DFT results

Hf3GaC2 [P63/mmc] / BEEF-vdW / formation energy from the elements: -0.89 eV per atom
Sc2GeSe4 [P-1] / PBEsol / formation energy from the elements: -1.25 eV per atom
hexagonal GaW3C2 [P63/mmc, hexagonal] / WC (remark: doubtful: it includes the strain energy of another functional's geometry) / formation energy from the elements: 0.10 eV per atom
BaAg2C2O6 [P-3] / r²SCAN (remark: doubtful: it includes the strain energy of another functional's geometry) / formation energy from the elements: -1.50 eV per atom
triclinic AlInLi2S2TeSe [P1, triclinic] / PET-MAD-S 1.6 (machine-learned potential) / formation energy from the elements: -1.15 eV per atom
HfZr2S5Te [P1], P1 order with 44% unlike pairs / r2SCAN+D3(BJ) / formation energy from the elements: -1.72 eV per atom
beta-HgS [F-43m] / PBEsol / formation energy from the elements: -0.32 eV per atom; vs experiment: formation enthalpy = -53.6 kJ/mol (metacinnabar, 298.15 K)
Ag6AlSn3 [Cm] / LDA (remark: doubtful: it includes the strain energy of another functional's geometry) / formation energy from the elements: 0.05 eV per atom
monoclinic HfSi3S8 [C2/m, monoclinic] / PBEsol / formation energy from the elements: -0.65 eV per atom
orthorhombic Fe3Ti13 [Amm2, orthorhombic] / vdW-DF2 (remark: doubtful: it includes the strain energy of another functional's geometry) / formation energy from the elements: -0.05 eV per atom
tetragonal CuMnSc2C [P4/mmm, tetragonal] / LDA (remark: not the ground state; doubtful) / formation energy from the elements: -0.28 eV per atom
tetragonal CuCsF4 [P4/mmm, tetragonal] / SCAN / formation energy from the elements: -2.17 eV per atom
tetragonal Au4MgP2 [P42/mnm, tetragonal] / MACE-MPA-0 (machine-learned potential) / formation energy from the elements: -0.03 eV per atom
rhombohedral MgGeH6 [R-3, rhombohedral] / RPA@r2SCAN (remark: doubtful: it includes the strain energy of another functional's geometry) / formation energy from the elements: 0.20 eV per atom
Ti4IrAl5 [P4/mmm] / LDA (remark: doubtful: it includes the strain energy of another functional's geometry) / formation energy from the elements: -0.51 eV per atom
rhombohedral AlRuLa2O6 [R-3, rhombohedral] / r²SCAN / formation energy from the elements: -3.03 eV per atom
monoclinic GaLiNaSbS4 [P2/m, monoclinic] / PBEsol / formation energy from the elements: -0.79 eV per atom
cubic WSnCu6S8 [F-43m, cubic] / r²SCAN / formation energy from the elements: -0.50 eV per atom
rhombohedral Y4SrS5 [R-3m, rhombohedral] / r²SCAN / formation energy from the elements: -2.31 eV per atom
triclinic C16H20S2 [P-1, triclinic] / r2SCAN+D3(BJ) / formation energy from the elements: -0.12 eV per atom
tetragonal MgBaSbH [P4/nmm, tetragonal] / PBEsol / formation energy from the elements: -0.75 eV per atom
trigonal Cu5Ag4Ru [P3m1, trigonal] / MS-PBEl (remark: doubtful: it includes the strain energy of another functional's geometry) / formation energy from the elements: 0.19 eV per atom
trigonal Pt2Ni3Ru [P3m1, trigonal] / r²SCAN (remark: doubtful: it includes the strain energy of another functional's geometry) / formation energy from the elements: 0.09 eV per atom
monoclinic Sn2TaS4Se2 [C2/m, monoclinic] / vdW-DF3-opt2 (remark: doubtful: it includes the strain energy of another functional's geometry) / formation energy from the elements: -0.61 eV per atom